Computed values

Within PBEsol, CuPS3 (P-1) is found to have an electronic DOS in a window of about ±0.4 eV centered on the Fermi energy of 0.284 states/eV per atom and a relative energy taking the C2/m atomic ordering with 57% unlike-species pairs as zero of 97.18 meV/atom. Ti8C2N3 (C2/m) (+0.75% isotropic strain within the (001) plane) was studied in PBEsol, where its electronic DOS in a window of about ±0.4 eV centered on the Fermi energy equals 0.508 states/eV per atom, its strain energy Es equals 1.633 meV/atom and its average in-plane stress (tensile positive) equals 2.985 GPa. Within BLYP, TiNbSi4 (C2/m) (+3% biaxial strain in the (001) plane) is found to have an electronic DOS in a window of about ±0.4 eV centered on the Fermi energy of 0.448 states/eV per atom. Pd6PtGe4 (P3m1) was studied in BEEF-vdW, where its electronic DOS in a window of about ±0.4 eV centered on the Fermi energy equals 0.347 states/eV per atom. GeSi3C3Sn (P3m1) was studied in PBEsol+SOC, where its electronic DOS in a window of about ±0.4 eV centered on the Fermi energy equals 0.130 states/eV per atom. Ba2Mg4CoPt (Pm) was studied in HSE06, where its electronic DOS in a window of about ±0.4 eV centered on the Fermi energy equals 0.495 states/eV per atom, its electron spin polarization in an energy window around EF equals -0.21 % and its maximum spin magnetic moment on a single atom equals 1.984 μB. Ni7PtSn8 (P-3m1) was studied in SOGGA, where its electronic DOS in a window of about ±0.4 eV centered on the Fermi energy equals 0.468 states/eV per atom. Within WC, La5Cd2Sn (I4/mcm) (-1.2% isotropic strain within the (001) plane) is found to have an electronic DOS in a window of about ±0.4 eV centered on the Fermi energy of 1.386 states/eV per atom. Within rVV10, Hf2TaSnS8 (P3m1) is found to have an electronic DOS in a window of about ±0.4 eV centered on the Fermi energy of 0.234 states/eV per atom, an isotropic shear modulus μ (Hill approximation) of 25.07 GPa, a Young's modulus E in the Hill approximation of 62.41 GPa, an elastic modulus C11 of 135.4 GPa, an elastic modulus C12 of 31.56 GPa and an elastic modulus C13 of 12.65 GPa. Mn4Co8SnPb3 (Pm-3m) (-0.8% uniaxial strain along [001]) was studied in r2SCAN, where its electronic DOS in a window of about ±0.4 eV centered on the Fermi energy equals 0.588 states/eV per atom, its electron spin polarization in an energy window around EF equals -9.39 % and its maximum spin magnetic moment on a single atom equals 3.581 μB. Within HSE06, Pt7Ni5 (Pmm2) (+2% biaxial strain in (010), no Poisson relaxation) is found to have an electronic DOS in a window of about ±0.4 eV centered on the Fermi energy of 0.364 states/eV per atom, an electron spin polarization in an energy window around EF of -12.18 % and a maximum spin magnetic moment on a single atom of 1.363 μB. GaBi4Se7 (P-3m1) was studied in HSE06, where its electronic DOS in a window of about ±0.4 eV centered on the Fermi energy equals 0.228 states/eV per atom. Within GAM, VMoB2 (Cc) is found to have an electronic DOS in a window of about ±0.4 eV centered on the Fermi energy of 0.453 states/eV per atom. Ge3Sn8C (P3m1) was studied in HSE06, where its electronic DOS in a window of about ±0.4 eV centered on the Fermi energy equals 0.094 states/eV per atom. Within rVV10, C4N5Se3 (P-1) (on the lattice of C4N5S3) is found to have an electronic DOS in a window of about ±0.4 eV centered on the Fermi energy of 0.176 states/eV per atom. Within r2SCAN-L, Co2PtPd (P4/mmm) (NSP calculation) is found to have an electronic DOS in a window of about ±0.4 eV centered on the Fermi energy of 2.162 states/eV per atom. Within TM, TiAl3-type VPt3 (FM state) is found to have an electronic DOS in a window of about ±0.4 eV centered on the Fermi energy of 0.895 states/eV per atom, an electron spin polarization in an energy window around EF of 26.10 % and a maximum spin magnetic moment on a single atom of 0.710 μB. In the lab, VPt3 (phase not stated) shows an ordered moment of 1 μB (for V, 1.7 K, atomically ordered). Ba3Au2Zn2P4 (P-3m1) (-3% biaxial strain in (0001), no Poisson relaxation) was studied in HSE06, where its electronic DOS in a window of about ±0.4 eV centered on the Fermi energy equals 0.122 states/eV per atom. CoPdFe6Pt2Ni6 (Cm) was studied in HSE06, where its electronic DOS in a window of about ±0.4 eV centered on the Fermi energy equals 0.335 states/eV per atom, its electron spin polarization in an energy window around EF equals -41.19 % and its maximum spin magnetic moment on a single atom equals 3.346 μB. Fe2InSi (P4/mmm) (NSP calculation) was studied in vdW-DF-cx, where its electronic DOS in a window of about ±0.4 eV centered on the Fermi energy equals 1.183 states/eV per atom. Within r2SCAN, ZrTaV4 (Pmma) is found to have an electronic DOS in a window of about ±0.4 eV centered on the Fermi energy of 1.510 states/eV per atom. Sr2NiTaO6 (Fm-3m) (AFM stacking of FM (001) layers) was studied in PBEsol, where its electronic DOS in a window of about ±0.4 eV centered on the Fermi energy equals 0.174 states/eV per atom, its maximum spin magnetic moment on a single atom equals 0.800 μB and its E − E(FM start) equals -1.27 meV per Ni atom. Within r2SCAN+SOC, Hf2Nb2WC5 (R3m) (R3m chemical order, 20% hetero-pairs) is found to have an electronic DOS in a window of about ±0.4 eV centered on the Fermi energy of 0.276 states/eV per atom. Within r2SCAN+D3(BJ), NbZrV2Se8 (P2/m) (at p = 1 GPa) is found to have an electronic DOS in a window of about ±0.4 eV centered on the Fermi energy of 0.479 states/eV per atom, an electron spin polarization in an energy window around EF of 49.45 % and a maximum spin magnetic moment on a single atom of 1.474 μB. Mn3Pd7 (C2/m) (no spin) was studied in vdW-DF-cx, where its electronic DOS in a window of about ±0.4 eV centered on the Fermi energy equals 1.687 states/eV per atom. Within PBEsol+U, MnSnSb2O8 (Cmmm) (remark: not the ground state) is found to have an electronic DOS in a window of about ±0.4 eV centered on the Fermi energy of 0.134 states/eV per atom, an electron spin polarization in an energy window around EF of 92.09 % and a maximum spin magnetic moment on a single atom of 4.552 μB. Within r2SCAN, Nb6Pd7 (R-3m) is found to have an electronic DOS in a window of about ±0.4 eV centered on the Fermi energy of 1.030 states/eV per atom. Within r2SCAN, LaZr7Si8 (Cm) is found to have an electronic DOS in a window of about ±0.4 eV centered on the Fermi energy of 0.367 states/eV per atom. Cu3IrIn8 (Pm-3m) (at 4.5 GPa) was studied in mTASK (remark: doubtful), where its electronic DOS in a window of about ±0.4 eV centered on the Fermi energy equals 0.355 states/eV per atom. Within PBEsol, Ge5SnSe4Te2 (Pmm2) is found to have an electronic DOS in a window of about ±0.4 eV centered on the Fermi energy of 0.336 states/eV per atom. Within PBEsol, ZrMoGaC (P3m1) is found to have an electronic DOS in a window of about ±0.4 eV centered on the Fermi energy of 0.451 states/eV per atom. Within TASK, GaP5 (C2/c) (at p = 6 GPa) is found to have an electronic DOS in a window of about ±0.4 eV centered on the Fermi energy of 0.207 states/eV per atom.